As1 Cl1 Ge2 La4 (I4/mmm) / r2SCAN+rVV10 / formation enthalpy: -1.5 eV atom⁻¹
Bi1 S6 Tl3 Y2 (C2/m) / r2SCAN+rVV10 / formation enthalpy: -1.3 eV atom⁻¹
Ag1 S2 Ti1 (P63/mmc) / r²SCAN / formation enthalpy: -1.1 eV atom⁻¹
Pb1 Ra4 Te5 (I4/mmm) / r2SCAN+rVV10 / formation enthalpy: -1.6 eV atom⁻¹
CsRbBi2O4 (C2) / r²SCAN / formation enthalpy: -1.5 eV atom⁻¹
Hf2 Se6 Ti1 (C2/m) / r2SCAN+rVV10 / formation enthalpy: -1.4 eV atom⁻¹
Sr2YNi2GaO7 (Ima2) / r2SCAN+U / formation enthalpy: -2.5 eV atom⁻¹
WCrSi4 (P4/mmm) / r²SCAN / formation enthalpy: -0.3 eV atom⁻¹
Co3 Ga8 Pt2 (Cmmm) / r²SCAN / formation enthalpy: -0.4 eV atom⁻¹
Ba6 Ga2 Zn1 (Immm) / r²SCAN / formation enthalpy: -0.2 eV atom⁻¹
Sc2Au3Ga5 (Cmc21) / r²SCAN / formation enthalpy: -0.6 eV atom⁻¹
Al2 Mg2 Te5 (P-3m1) / r2SCAN+rVV10 / formation enthalpy: -0.7 eV atom⁻¹
S6 Sn1 U2 (C2/m) / r2SCAN+rVV10 / formation enthalpy: -1.2 eV atom⁻¹
Ca2 Ga5 Pt3 (Ibam) / r²SCAN / formation enthalpy: -0.9 eV atom⁻¹
As3 Na5 Si1 (P21/c) / r²SCAN / formation enthalpy: -0.6 eV atom⁻¹
Ra2La2Fe4O11 (Cmmm) / r2SCAN+U / formation enthalpy: -2.6 eV atom⁻¹
Au1 Ba1 Pt1 Sb2 (P21/m) / r2SCAN+rVV10 / formation enthalpy: -0.7 eV atom⁻¹
Cu8 Rh3 Sr3 (Immm) / r²SCAN / formation enthalpy: 0.0 eV atom⁻¹
Ir1 Si1 Y2 (Amm2) / r²SCAN / formation enthalpy: -0.9 eV atom⁻¹
Ir1 Mg1 Sn1 (P4/nmm) / r²SCAN / formation enthalpy: -0.4 eV atom⁻¹
Ga5 Mn1 Ru6 (Cmmm) / r²SCAN / formation enthalpy: -0.3 eV atom⁻¹
C5H4INO (Pna21) / r2SCAN+rVV10 / formation enthalpy: -0.1 eV atom⁻¹
Ge1 Ni1 Pt2 (I4/mcm) / r²SCAN / formation enthalpy: -0.3 eV atom⁻¹
SrTiSi2O7 (C2) / r²SCAN / formation enthalpy: -3.2 eV atom⁻¹